compound  symmetry  system  functional  density of states within about 0.2 eV of the Fermi level [states/eV per atom]  mean Fermi velocity [10⁵ m/s]
Ag1 Nb2 Ru1  P4/mmm  at the lattice parameters of Nb2RuCu  rev-vdW-DF2  0.845  3.140